r2SCAN predicts that the point defect Li_Pd (site 1 of 4) in Pd9Au2Zn [P4/mmm] (1 of 18 replaced) has a lattice constant a of 3.947 Å, a lattice constant c of 11.60 Å, a mean distance from the doped site to its 12 nearest neighbours of 2.686 Å and a change in volume per atom of -0.924 %. LDA gives the neutral point defect V_As (site 1 of 2) in ordered Rb0.5K0.5PbAs [P3m1] (pure-element reservoirs, 24-atom supercell) (remark: doubtful: it includes the strain energy of another functional's geometry) a formation energy of 1.35 eV. PBEsol gives a (0001)-oriented surface of Fe6ZrGe4 [R-3m] (19.7-Å-thick slab) (remark: not the ground state) a density of states within about 0.2 eV of the Fermi level of 0.988 states/eV per atom, a spin polarisation near the Fermi level of -27.52 % and a largest spin moment on one atom of 2.075 μB. vdW-DF predicts that the neutral point defect Ga_Pt in PtNi2Ga [I-4m2] (32-atom supercell) has a density of states within about 0.4 eV of the Fermi level of 0.975 states/eV per atom. When SiO2 (amorphous) is measured, the electron affinity is 0.9 eV (300 K, approximate). revTPSS predicts that a (10-10)-oriented surface of SiO2 [R32] (4.6-Å-thick slab) has an electron affinity of 3.29 eV. EAM (force field) predicts that Ag5Cu4 [P-3m1] (remark: without LO-TO splitting) has a highest zone-center phonon of 257 cm-1. r2SCAN gives Zr8ZnCd3O2 [P1] a density of 7.282 g/cm³, a mean distance to the nearest neighbour of 2.401 Å, a lattice constant a of 6.065 Å, a lattice constant b of 6.674 Å, a lattice constant c of 7.122 Å and a mean distance from Zn to its nearest neighbour of 2.663 Å. optB88-vdW gives the neutral point defect V_Nb (next to 6 N) in Ta2Nb4CN5 [C2/m] (36-atom supercell) a density of states within about 0.4 eV of the Fermi level of 0.303 states/eV per atom. r2SCAN gives a (010)-oriented surface of Pb4SnS4Se [Cm] (6.3-Å-thick slab) an ionization potential of 4.27 eV. PET-OMat-S (machine-learned potential) gives the point defect Se_S (site 1 of 3) in AgCu2PS4 [Pmn2_1] (1 of 16 replaced) a substitution energy of 0.30 eV. MACE-MPA-0 (machine-learned potential) predicts that Zr2Nb9 [C2/m] has a formation energy of 0.03 eV/atom. r²SCAN+SOC predicts that a (11-20)-oriented surface of ordered Mg2PdGa0.5Al0.5 [P-6m2] (10.9-Å-thick slab) has a density of states within about 0.2 eV of the Fermi level of 0.486 states/eV per atom. SevenNet-0 (machine-learned potential) gives a (10-10)-oriented surface of Hf2RuAl3 [P6_3/mmc] (9.0-Å-thick slab) a surface energy of 1.43 J/m2. PBEsol gives a (100)-oriented surface of SmTiGe [I4/mmm] (6.0-Å-thick slab) a surface energy of 1.43 J/m2. r²SCAN+rVV10 gives a two-dimensional crystal of ordered Zr0.5Ti0.5SSe [P2/m] (1L) an ionization potential of 5.81 eV. PBEsol predicts that the neutral point defect N_i in MgAu6In [P-6m2] (24-atom supercell) has a density of states within about 0.4 eV of the Fermi level of 0.283 states/eV per atom.